Within rev-vdW-DF2, the elementary step CCCCC* + * → CCC* + C2* on Mo(110) (remark: this method missed its lab check) is found to have an activation barrier from the adsorbed reactant of 0.59 eV.

Within optB88-vdW//rev-vdW-DF2, the reaction ScCp2* → Sc(cyclo[CCHCHCHCH])(Cp)* + H* on Al/Sc-terminated Al3Sc(111) (remark: the same calculation in rev-vdW-DF2 missed its lab check) is found to have an activation barrier from the adsorbed reactant of 0.87 eV.

Within RPBE//rev-vdW-DF2, the reaction RuO(PhEt)* → Ru(PhEt)* + O* on Ru(0001) (PhEt: ethylbenzene) is found to have an activation barrier from the adsorbed reactant of 0.21 eV.

the reaction Ni(tmeda)Cl2* → Ni(CH3N(CH2)CH2CH2N(CH3)CH3)Cl2* + H* on Ni/Si-terminated NiSi(111) (tmeda: tetramethylethylenediamine) was studied in r2SCAN+rVV10//rev-vdW-DF2 (remark: the same calculation in rev-vdW-DF2 missed its lab check; may be bound too weakly, as this method favours another spin; it probably has a faster way to split), where its activation barrier from the adsorbed reactant equals 1.73 eV and its energy of the transition state relative to the gas-phase reactant equals -0.45 eV.